4H-silicon carbide in #186, Ir at an interstitial site, 4H polytype, charge 0, spin 1/2, about C1 symmetry, nucleus: Ir with 3 C at 1.93 to 2.15 Å and 5 Si at 2.14 to 2.60 Å, part of the defect, 1.93 Å from the atom with the most spin
functional: PBEsol on HSE06 geometries
remark: transition-metal guests' couplings missed their lab check; the orbital term is left out, and may be large; the isotropic part lacks core polarization
axial ¹⁹³Ir hyperfine coupling b (A∥ = a + 2b): -9.66 MHz

the fifth transition state in the aqueous cleavage of the Si-N bond of Si(OSiH3)(NH2)2-NHSiH3 (a cluster model of silicon oxynitride) by H3PO4 with H3O⁺, 3 further explicit waters, etchant at 1 mol/L, its parts already together, associative path; at this point: H transfer
functional: ωB97M-V/SMD//B3LYP-D4
Si-N Wiberg bond order (bond to the leaving group): 0.65
intrinsic atomic orbital charge on the central Si: 1.81 e
intrinsic atomic orbital charge on the leaving N: -1.09 e

amorphous In-Ga oxide (In:Ga = 1:5), O atom (neighbours Ga at 1.84 Å (which has 4 O), Ga at 1.84 Å (4 O), In at 2.26 Å (6 O)), defect-free, quenched sample 3
functional: HSE06 ΔSCF on r2SCAN geometries
remark: not checked against measurements; a learned potential made the glass
core-level O 1s binding-energy shift (relative to its element's mean in the defect-free film): -0.08 eV

Co substituting for Mo adjacent to V_Te in free-standing monolayer 2H-MoTe2
functional: rev-vdW-DF2
remark: not checked against measurements
formation energy when neutral (from hcp Co, bcc Mo and solid Te): 3.10 eV

adsorbate-free β-phase Ga2O3(010), ordered monolayer of the phosphonic acid C8H19O3P (R-PO(OH)2 → RPO3H* + H*, R = octyl, H* on a surface anion), 4.37 molecules per nm², 3 per cell
functional: rev-vdW-DF2
remark: protons moved, so the layer isn't quite the equation's product
number of gauche bonds in the tails: 0 per cell
mean number of bonds to the surface: 1.67 per molecule
mean bond length from the molecule's O to the surface's Ga: 1.98 Å

single In adatom on the Rh(100) surface
functional: DFT-PBEsol
remark: the same calculation in r2SCAN+rVV10 missed its lab check on barriers
hopping diffusion barrier in the easiest direction: 0.552 eV

LiF (100) surface, ligand transfer F* + Sn(CH3)4 → CH3* + SnF(CH3)3, which hands CH3 to a top Li atom (originally bonded to 5 F), 1.18 nm² cell
functional: r2SCAN+rVV10
remark: not checked against measurements
adsorption energy before reaction (negative if bound): -0.38 eV
reaction energy (from the separated reactants to the separated products): 2.46 eV
reaction energy (from the separated reactants to the adsorbed products, before desorption): 1.96 eV
desorption energy of the gaseous product: 0.50 eV

NbN (niobium nitride) in #225, in compression along [111], other stresses relaxed
functional: DFT-r2SCAN
remark: in r2SCAN the structure is unstable, or nearly so, even before it's strained
distance between the Nb-N neighbours that the load stretches most (at 19% compressive strain): 2.215 Å
distance between the Nb-N neighbours that the load stretches most (at 20% compressive strain): 2.219 Å

Sn-doped polar orthorhombic HfO2 (Pca2₁) with Sn on 6.25% of cation sites, (001) film at 0% biaxial strain, one quasi-random Hf30Sn2O64 cell
functional: r2SCAN+rVV10
remark: not checked against measurements
lattice constant a: 5.235 Å
lattice constant b: 5.015 Å
lattice constant c: 5.046 Å

clean (001) surface of tetragonal, β-Mo2N-structured W2N, ordered monolayer of the amine C18H39N (R-NH2 → RNH2*, R = octadecyl), 3.64 molecules per nm², 2 per cell
functional: rev-vdW-DF2
remark: not checked against measurements; the uncoated surface has a lower, rebuilt form
reaction energy per molecule (from the uncoated surface and the gas, negative if favourable): -2.85 eV
reaction energy per area (from the uncoated surface and the gas, negative if favourable): -10.4 eV/nm²

InAlP2:Si (P-4m2, [Si] = 6.8×10²⁰ cm⁻³, 6.25% of In sites), ordered alloy, periodic array of neutral dopants, at the undoped r2SCAN lattice, no spin-orbit coupling
functional: LAK on r2SCAN geometries
remark: not checked against measurements
Fermi level above the conduction band edge (undoped host with as many electrons in rigid bands): 0.248 eV
density of states at the Fermi level (undoped host with as many electrons in rigid bands): 5.2e+21 per eV per cm³

single Cl adatom on the Mo(211) surface
functional: transition-state theory on PBEsol with r2SCAN+rVV10's prefactor
remark: the same calculation in r2SCAN+rVV10 missed its lab check on barriers
rate per path of hopping in the easiest direction (25 °C): 9500 s⁻¹
rate per path of hopping in the easiest direction (100 °C): 540000 s⁻¹
rate per path of hopping in the easiest direction (250 °C): 5.4e+07 s⁻¹
rate per path of hopping in the easiest direction (400 °C): 6.9e+08 s⁻¹